Simulation summary

the gas-phase dissociation HfEt(NMe2)3⁺ (rearranged) → HfEt(NMe2)2 + NMe2⁺ by ωB97M-V//ωB97X-D3(BJ) (remark: not checked against measurements; a ground state's spin is unsure; the ion is taken intact, though it has a lower isomer) → dissociation energy at 0 K 5.94 eV
gas-phase dissociation SiCl3(dmp)⁺ → SiCl2(dmp)⁺ + Cl, dmp: 3-dimethylaminopropyl by ωB97M-V//ωB97X-D3(BJ) (remark: not checked against measurements) → dissociation energy at 0 K 1.31 eV
the gas-phase dissociation AlMe2(NH3)⁺ → AlMe(NH3) + CH3⁺ by ωB97M-V//ωB97X-D3(BJ) (remark: not checked against measurements) → dissociation energy at 0 K 7.18 eV
gas-phase dissociation Cu(nacnac)(CO)⁺ → Cu(CO)⁺ + nacnac, nacnac: N,N'-dimethyl-2,4-pentanediiminato by ωB97M-V//ωB97X-D3(BJ) (remark: not checked against measurements) → dissociation energy at 0 K 4.24 eV